First-principles data

Compound, Space group, System, Theory, Remark, Result
monoclinic As2Se3, P21/c, interstitial B, HSE06 hybrid DFT, a charge may not be stable; a lower state may be missing; this method missed its lab check, highest stable charge 3 e
the gas-phase dissociative ionization e⁻ + CrCl → Cr + Cl⁺ + 2 e⁻, -, -, r²SCAN-D4//ωB97X-D3(BJ), not checked against measurements, thermochemical threshold energy at 0 K 16.87 eV
amorphous HfO2 between TiN(001) electrodes with 5.2 more O per nm², -, "O atom (bonded to 1 H at 0.97 Å, 1 Ti at 2.20 Å and 2 Hf at 2.33 to 2.35 Å; bonded to the added H; 2.1 Å into the amorphous HfO2 from the electrode's outer plane) at H on O's site (2.6 Å into the amorphous HfO2 from the electrode's outer plane) in a stack", LAK ΔSCF on r²SCAN geometries, "atoms' shifts narrowly missed their lab check; one small model of the interface; the stack has a lower, rebuilt form; atoms move off their sites", core-level O 1s binding-energy shift (relative to the same atom without the defect) 2.36 eV
AlBr surface species on an Al3Ti(110) slab with aluminum termination, -, -, rev-vdW-DF2, -, zero-point energy change on adsorption 0.04 eV; net Bader charge on the adsorbate -0.25 e; work function change on adsorption (one adsorbate per 1.4 nm²) 0.23 eV; highest harmonic wavenumber of the adsorbate 450 cm-1
*SiHI3 → *SiHI2 + *I on NiSi2(111) (Si-terminated), -, -, RPBE//rev-vdW-DF2, "the saddle is mainly another motion than the bond's breaking; the reactant is unbound in this method, so this means little", activation barrier from the adsorbed reactant 0.43 eV
the gas-phase reaction Co(MeCp)(CO)2 → Co(MeCp)(CO) + CO, -, -, a collision-limit estimate on PBE0-D3(BJ), not checked against measurements, log10 of an upper bound on the high-pressure rate constant in s⁻¹ (200 °C) 3.5; log10 of an upper bound on the high-pressure rate constant in s⁻¹ (300 °C) 6.1; log10 of an upper bound on the high-pressure rate constant in s⁻¹ (400 °C) 8.0
Ru_S in free-standing monolayer 2H-WS2, -, -, r²SCAN+rVV10+SOC, such values missed their lab check, transition level above valence band (+1/0) -0.09 eV; transition level below conduction band (+1/0) 1.80 eV; transition level relative to the vacuum level (+1/0) -5.81 eV; transition level above valence band (0/-1) 1.68 eV; transition level below conduction band (0/-1) 0.03 eV; transition level relative to the vacuum level (0/-1) -4.04 eV
an isolated pair of neutral Mn and Hg atoms, -, lowest electronic state found, scalar-relativistic r²SCAN, -, highest occupied orbital energy (0.7 Å apart) -4.05 eV; highest occupied orbital energy (0.8 Å apart) -3.96 eV; highest occupied orbital energy (0.9 Å apart) -4.03 eV; highest occupied orbital energy (1 Å apart) -4.25 eV; highest occupied orbital energy (1.1 Å apart) -4.62 eV; highest occupied orbital energy (1.2 Å apart) -4.60 eV
the reaction SiN(CH3)2* → N(CH3)2* + Si* on W(110), -, -, rev-vdW-DF2, -, N-Si distance in the transition state (breaking bond) 2.65 Å; magnitude of the transition state's imaginary frequency (rigid slab) 105 cm-1; net Bader charge on the adsorbate in the transition state -0.53 e; zero-point correction to the forward barrier -0.05 eV
amorphous hydrogenated silicon carbide (a-SiC:H) containing 42 at.% hydrogen (Si40C44H60 model), -, "reaction Si-Si + HCl → Si-Cl + H-Si of one molecule with one Si-Si bond, for cleavage of one 2.28 Å bond chosen for its low TS energy, with attack on Si bound to 2 C and 2 Si, the leaving-group Si joined to 3 C and 1 Si at 103°, 112° and 117° to the cleaved bond", r²SCAN+rVV10, "barely checked against measurements; the glass is a bond-switching model; other bonds change too; probably about 0.2 eV too low, to judge by coupled cluster on molecules", transition-state energy (relative to the free gas and the empty glass) 1.14 eV; activation barrier (from the molecule's lowest state beside the bond) 0.95 eV
free-standing (111) slab of cubic (Fm-3m) ZrO2 with 5 cation layers, -, "at -3% biaxial strain, bare, held to its symmetry", LDA on r²SCAN+rVV10 geometries, not checked against measurements; keeps its phase only while its symmetry is held, "surface energy (mean of both faces, relative to the equally strained crystal) 1.0 J/m²; energy relative to the bulk monoclinic (P21/c) phase without strain 381.6 meV per cation; magnitude of the difference between its faces' vacuum levels 0.00 eV"
amorphous SiO2 bearing 4.1 OH groups per square nanometer, -, "Cl atom (bonded to Al; accepting an H bond from O) of intact adsorbed AlMe2Cl, coverage = 0.69/nm2", PBEsol ΔSCF on r²SCAN+rVV10 geometries, "its lab check passed, but had no case like this; one small patch, and a learned potential made the glass; the surface is metastable, as it has a lower form", "core-level Cl 2p3/2 binding energy (from the vacuum level of the adsorbate-free surface, calibrated to one measured line) 204.29 eV"
the gas-phase reaction InCl2(OH) → InCl(OH) + Cl, -, -, a collision-limit estimate on r²SCAN-D4//PBE0-D3(BJ), not checked against measurements, log10 of an upper bound on the high-pressure rate constant in s⁻¹ (200 °C) -22.5; log10 of an upper bound on the high-pressure rate constant in s⁻¹ (300 °C) -15.6; log10 of an upper bound on the high-pressure rate constant in s⁻¹ (400 °C) -10.8
Mo(110) (clean surface), -, "N,N-dimethylaniline adsorbed, A = 1.12 nm², P = 10 Pa", transition-state theory on optB88-vdW//r²SCAN+rVV10, not checked against measurements, "log10 of the equilibrium fractional coverage by the intact molecule, ignoring reactions (250 °C) 0.0"
CH2F2 adsorbed on Si(111)-(1×1)-H with monolayer H termination of the top Si atoms, -, 0.87 intact molecules per nm², r²SCAN+rVV10, -, net Bader charge on the adsorbate -0.02 e; vacuum level shift on adsorption 0.03 eV
interstitial O in non-crystalline InGaZnO4, -, "at a site where it rests at charge 0 as a peroxide ion, with O bonded to Ga at 1.94 Å, Ga at 2.32 Å, and O bonded to Ga at 1.89 Å, Zn at 2.27 Å, Zn at 2.36 Å, Fermi level at the conduction band minimum, against ½O2", HSE06 hybrid DFT, "a learned potential made the glass; not checked against measurements, and a related check on crystals missed; one site in one model", formation energy (charge 0) 1.14 eV; formation energy (charge -2) -1.10 eV
wurtzite GaN with charge-compensating vacancies on 2.08% of cation sites and 2.08% of N sites, -, "Ga47N47 supercell, cell relaxed to zero stress, no domain walls", r²SCAN+rVV10, -, clamped-ion piezoelectric constant e33 -0.81 C/m²; internal-strain part of the piezoelectric constant e33 1.57 C/m²; clamped-ion elastic constant C33 438 GPa
"Si0.5Ge0.5(100), with OH on each dimer's Si and H on its Ge, on alternate sides of the row", -, "etch step (*Ge)(*GeH)(*Si)Si(OH) + HF(g) + HF(g) → (*GeH)(*Si)SiF(OH) + *GeH + HF(g) (HF breaking the Si-Ge back bond, with a second HF as the proton's relay), at the Si that starts bonded to O at 1.66, Si at 2.36, Ge at 2.39 and Ge at 2.47 Å, whose 2.39 Å bond breaks, 1.22 nm² cell", HSE06-D3(BJ)//r²SCAN+rVV10, not checked against measurements; one random arrangement of the alloy, "co-adsorption energy of both molecules before reaction (negative if bound) -1.32 eV; reaction energy (from the separated reactants to the separated products) -0.43 eV; reaction energy (from the separated reactants to the separated products, at the best site found) -0.57 eV; reaction energy (from the separated reactants to the adsorbed products, before desorption) -0.92 eV; desorption energy of the gaseous product 0.48 eV"
Si-N bond-breaking reaction of the SiON model cluster Si(NHSiH3)(OSiH3)(OH)-NHSiH3 by acid hydrolysis with H3O⁺ as the aqueous etchant, -, "3 additional explicit water molecules, 1 M etchant, associative mechanism", PBE0-D3(BJ)/SMD//B3LYP-D4, this method missed its lab check, Gibbs energy of the product complex relative to the separated reactants (25 °C) -27.2 kJ/mol
Al7GaN8, Cm, "Co-on-Ga substitution, atomically ordered alloy", HSE06 hybrid DFT, this method missed its lab check, highest stable charge 1 e; lowest stable charge -1 e
amorphous oxide of In and Ga in the atomic ratio 2:1, -, "In atom (bonded to 5 O; 3.60 Å from the defect) at an O vacancy (charge 0; the missing O was bonded to 1 In and 2 Ga; nearest metals Ga at 2.0 Å, In at 2.1 Å, Ga at 2.3 Å, In at 2.4 Å and In at 3.2 Å)", HSE06 on r²SCAN geometries, "such values missed their lab check, which had only other elements; a learned potential made the glass", quadrupole coupling C_Q of ¹¹⁵In 171 MHz
CdTi2C, P6_3/mmc, cell and coordinates from the r²SCAN meta-GGA, HSE06 + Boltzmann transport with a constant mean free path, the same calculation in r2SCAN missed its lab check; a component's sign depends on the scattering that is assumed; so anisotropic that a polycrystal's value can lie far from the mean, ordinary weak-field Hall coefficient at 295 K (negative if electron-like) (field along a) 7.20 ×10⁻¹⁰ m³/C; ordinary weak-field Hall coefficient at 295 K (negative if electron-like) (field along c) 0.656 ×10⁻¹⁰ m³/C; ordinary weak-field Hall coefficient at 295 K (negative if electron-like) (averaged over directions) 5.01 ×10⁻¹⁰ m³/C
"C atom occupying a grain-boundary interstice in hcp Ru, asymmetric 64° boundary, (8 -9 1 12)/(3 2 -5 -18)", -, "MLIP stability rank 101/106 (rank 1 most stable), solute coverage 0.8 atoms/nm²", r2SCAN meta-GGA, -, shortest C-Ru distance 1.85 Å; Bader charge of the C solute -0.68 e; Voronoi volume of the C solute 9.5 Å³
an isolated pair of neutral Cu and Mo atoms, -, "lowest electronic state found, relative to the separate atoms", scalar-relativistic MP2, not checked against measurements, interaction energy (2.2 Å apart) -1.021 eV